{"compound": "tetragonal Zr₂VFe₅B₂ (zirconium vanadium iron boride)", "space_group": "P4/mbm", "method": "DFT-r2SCAN", "4d orbital population per Zr atom (occupied states)": 3.2, "centre of gravity of the occupied Zr 4d states with respect to the Fermi energy [eV]": -2.57, "3d orbital population per V atom (occupied states)": 3.8, "centre of gravity of the occupied V 3d states with respect to the Fermi energy [eV]": -2.07, "3d orbital population per Fe atom (occupied states)": 6.8, "centre of gravity of the occupied Fe 3d states with respect to the Fermi energy [eV]": -2.19}
{"compound": "monoclinic MnGe₅Cl₁₂", "space_group": "C2/m", "method": "r2SCAN+U+rVV10", "average atomic basin volume of manganese from Bader analysis [Å3]": 11.4, "average atomic basin volume of germanium from Bader analysis [Å3]": 16.3, "average atomic basin volume of chlorine from Bader analysis [Å3]": 29.5}
{"compound": "monoclinic Ag₂TiTe₃ (silver titanium telluride)", "space_group": "C2/m", "method": "r2SCAN+rVV10", "average atomic basin volume of silver from Bader analysis [Å3]": 21.2, "average atomic basin volume of titanium from Bader analysis [Å3]": 11.5, "average atomic basin volume of tellurium from Bader analysis [Å3]": 34.3}
{"compound": "cubic Pt₆Cu₂B (platinum copper boride)", "space_group": "Fm3̄m", "method": "DFT-r2SCAN", "real relative permittivity (n² − k²) at 633 nm": -14, "Im(ε) at 633 nm": 19}
{"compound": "tetragonal U₃Si₂ (triuranium disilicide)", "space_group": "P4/mbm", "method": "DFT-r2SCAN", "average atomic basin volume of uranium from Bader analysis [Å3]": 23.2, "average atomic basin volume of silicon from Bader analysis [Å3]": 19.9}
{"compound": "Sc3Ni20B6", "space_group": "Fm-3m", "method": "DFT-r2SCAN", "3d orbital population per Sc atom (occupied states)": 2.0, "centre of gravity of the occupied Sc 3d states with respect to the Fermi energy [eV]": -2.80, "3d orbital population per Ni atom (occupied states)": 8.8, "centre of gravity of the occupied Ni 3d states with respect to the Fermi energy [eV]": -2.17, "2p orbital population per B atom (occupied states)": 2.8, "centre of gravity of the occupied B 2p states with respect to the Fermi energy [eV]": -4.66}
{"compound": "SrAl4Te7", "space_group": "Pmn21", "method": "r2SCAN+rVV10", "formation energy per atom [eV atom⁻¹]": -0.7}
{"compound": "monoclinic LiBC₂O₄F₂·2H₂O", "space_group": "P2₁/c", "method": "r2SCAN+rVV10 shifted to the HSE06 gap", "refractive index n for 589 nm light polarised almost normal to the a–b plane": 1.44, "real part of the refractive index for E ∥ b at 589 nm": 1.45, "n(589 nm) at 9° from the a axis": 1.62}
{"compound": "Co6GaB2", "space_group": "Immm", "method": "DFT-r2SCAN", "average atomic basin volume of cobalt from Bader analysis [Å3]": 10.3, "average atomic basin volume of gallium from Bader analysis [Å3]": 10.5, "average atomic basin volume of boron from Bader analysis [Å3]": 7.2}
{"compound": "GaUBr5", "space_group": "C2/c", "method": "r2SCAN+U", "mh* (19° from a*) [m0]": 1.3, "hole mass along the b-axis [m0]": 2.1, "valence-band hole effective mass at an angle of 19° to c [m0]": 5.0}
{"compound": "cubic Mn₃Cr₄CmO₁₂", "space_group": "Im3̄", "method": "r2SCAN+U", "net magnetic moment [μB per formula unit]": 17, "magnetic polarization J [T]": 0.98}
{"compound": "monoclinic PbTcO₄F", "space_group": "C2/m", "method": "r2SCAN + SOC", "Eg (r2SCAN+SOC) [eV]": 2.55}
{"compound": "WPd4Pt", "space_group": "P2/m", "method": "DFT-r2SCAN", "400–700 nm absorption cross section per volume of a sphere in water in the small-particle limit [μm²/μm³]": 10, "700–1350 nm absorption cross section per volume of a sphere in water in the small-particle limit [μm²/μm³]": 2.8}
{"compound": "Sc3PtCu2In3", "space_group": "P-62m", "method": "DFT-r2SCAN", "400–700 nm absorption cross section per volume of a sphere in water in the small-particle limit [μm²/μm³]": 18, "700–1350 nm absorption cross section per volume of a sphere in water in the small-particle limit [μm²/μm³]": 5.3}
{"compound": "TiRhCu", "space_group": "Pnma", "method": "DFT-r2SCAN", "g(EF) [per eV per atom]": 0.59}
{"compound": "monoclinic RbGdBeF₆ (rubidium gadolinium beryllium fluoride)", "space_group": "P2₁/m", "method": "DFT-r2SCAN", "4p orbital population per Rb atom (occupied states)": 5.9, "VBM-referenced center of mass of the occupied Rb 4p partial DOS [eV]": -6.60, "5d orbital population per Gd atom (occupied states)": 0.9, "VBM-referenced center of mass of the occupied Gd 5d partial DOS [eV]": -2.27, "4f orbital population per Gd atom (occupied states)": 7.0, "VBM-referenced center of mass of the occupied Gd 4f partial DOS [eV]": -0.54}
{"compound": "MgHf3Fe8", "space_group": "R3m", "method": "DFT-r2SCAN", "mean Bader charge on magnesium atoms [e]": 1.56, "mean Bader charge on hafnium atoms [e]": 1.29, "mean Bader charge on iron atoms [e]": -0.68}
{"compound": "tetragonal Ag₈P (silver phosphide)", "space_group": "I4/mmm", "method": "DFT-r2SCAN", "average imaginary part of the interband relative permittivity (800–2500 nm)": 54}
{"compound": "monoclinic Rb₃FeO₃ (rubidium iron oxide)", "space_group": "C2/m", "method": "r2SCAN+U", "4p orbital population per Rb atom (occupied states)": 5.9, "VBM-referenced center of mass of the occupied Rb 4p partial DOS [eV]": -10.80, "3d orbital population per Fe atom (occupied states)": 5.8, "VBM-referenced center of mass of the occupied Fe 3d partial DOS [eV]": -4.84, "2p orbital population per O atom (occupied states)": 5.3, "VBM-referenced center of mass of the occupied O 2p partial DOS [eV]": -1.72}
{"compound": "monoclinic C₄H₈N₁₀O₆", "space_group": "P2₁/c", "method": "DFT-HSE06", "computed lowest direct bandgap [eV]": 4.15, "computed band gap in the presence of spin-orbit coupling [eV]": 4.15}
{"compound": "triclinic CaCr₂(PO₄)₂", "space_group": "P1̄", "method": "r2SCAN+U", "3d orbital population per Cr atom (occupied states)": 4.4, "VBM-referenced center of mass of the occupied Cr 3d partial DOS [eV]": -1.90, "3p orbital population per P atom (occupied states)": 1.0, "VBM-referenced center of mass of the occupied P 3p partial DOS [eV]": -7.59, "2p orbital population per O atom (occupied states)": 5.1, "VBM-referenced center of mass of the occupied O 2p partial DOS [eV]": -5.41}
{"compound": "orthorhombic Ca-Y-Ag compound CaY₃Ag₂", "space_group": "Pmc2₁", "method": "DFT-r2SCAN", "plasma frequency [eV]": 2.00, "Fermi velocity vF (rms) [×10⁵ m/s]": 2.16, "resistivity–mean free path product (ρλ) [×10⁻¹⁶ Ω m²]": 29.1, "smallest principal plasma frequency [eV]": 1.39, "max. plasma freq. [eV]": 2.82, "ρλ along the most favorable axis [×10⁻¹⁶ Ω m²]": 15.6}
{"compound": "orthorhombic MgRuGe (magnesium ruthenium germanide)", "space_group": "Pnma", "method": "DFT-HSE06", "computed band gap Eg [eV]": 0.0}
{"compound": "K2Cd3Te4", "space_group": "Pnma", "method": "r2SCAN+rVV10", "hole effective mass along [100] [m0]": 1.1, "hole effective mass along c [m0]": 1.7, "hole mass along the b-axis [m0]": 1.7}
{"compound": "Ag4GeO5", "space_group": "I4", "method": "r2SCAN shifted to the HSE06 gap", "refractive index in the long-wavelength limit": 4.63, "electronic part of the relative permittivity (εel)": 21.5, "static electronic birefringence": 3.231, "589 nm birefringence": 1.416, "direct absorption edge (α = 1 μm⁻¹) [eV]": 0.70, "computed absorption onset energy minus bandgap [eV]": 0.16}
{"compound": "monoclinic EuReN₃ (europium rhenium nitride)", "space_group": "C2/c", "method": "DFT-r2SCAN", "magnetization M [μB per atom]": 0.0}
{"compound": "Bi2MnF8", "space_group": "C2/m", "method": "DFT-HSE06", "computed lowest direct bandgap [eV]": 5.09, "computed band gap in the presence of spin-orbit coupling [eV]": 4.42}
{"compound": "monoclinic Ge₂VO₆", "space_group": "P2₁/c", "method": "r2SCAN+U", "average atomic basin volume of germanium from Bader analysis [Å3]": 7.4, "average atomic basin volume of vanadium from Bader analysis [Å3]": 7.1, "average atomic basin volume of oxygen from Bader analysis [Å3]": 14.9}
{"compound": "orthorhombic Y-Ni-In compound YNi₄In", "space_group": "Cmmm", "method": "DFT-r2SCAN", "4d orbital population per Y atom (occupied states)": 2.2, "centre of gravity of the occupied Y 4d states with respect to the Fermi energy [eV]": -2.65, "3d orbital population per Ni atom (occupied states)": 8.9, "centre of gravity of the occupied Ni 3d states with respect to the Fermi energy [eV]": -1.81, "5s orbital population per In atom (occupied states)": 1.2, "centre of gravity of the occupied In 5s states with respect to the Fermi energy [eV]": -6.76}
{"compound": "hexagonal Ti₂NbB₆ (titanium niobium boride)", "space_group": "P6/mmm", "method": "DFT-r2SCAN", "modulus of the niobium nuclear quadrupole coupling e²Qq/h [MHz]": 39.3, "highest pure quadrupole resonance frequency of niobium [MHz]": 6.54, "principal EFG component Vzz at the B site [×10²¹ V/m²]": 0.21, "EFG asymmetry parameter η at the B site": 0.78, "modulus of the boron nuclear quadrupole coupling e²Qq/h [MHz]": 0.204, "highest pure quadrupole resonance frequency of boron [MHz]": 0.112}
{"compound": "hexagonal Ti₆CoAs₂ (titanium cobalt arsenide)", "space_group": "P6̄2m", "method": "DFT-r2SCAN", "plasma frequency [eV]": 1.93, "Fermi velocity vF (rms) [×10⁵ m/s]": 2.10, "resistivity–mean free path product (ρλ) [×10⁻¹⁶ Ω m²]": 30.9, "smallest principal plasma frequency [eV]": 1.24, "max. plasma freq. [eV]": 2.85, "ρλ along the most favorable axis [×10⁻¹⁶ Ω m²]": 14.9}
{"compound": "(NH4)2Ni(H2P2O7)2·2H2O", "space_group": "P-1", "method": "r2SCAN+U+rVV10 shifted to the HSE06 gap", "refractive index in the long-wavelength limit": 1.55, "electronic part of the relative permittivity (εel)": 2.41, "index of refraction at 589 nm": 1.56, "static electronic birefringence": 0.044, "589 nm birefringence": 0.045, "Vd": 81}